Simulation summary

## tantalum selenide TaSe2 [P-6m2]
HISS results
density of states within about 0.4 eV of the Fermi level: 0.539 states/eV per atom

## barium calcium copper silicide BaCaCu2Si2 [P-3m1], neutral vacancy on the Ca sublattice, 24 atoms per supercell
DFT (r2SCAN) results
remark: doubtful: the average over energy may be far from the value at the Fermi level itself, and can even change the other way
density of states within about 0.4 eV of the Fermi level: 0.620 states/eV per atom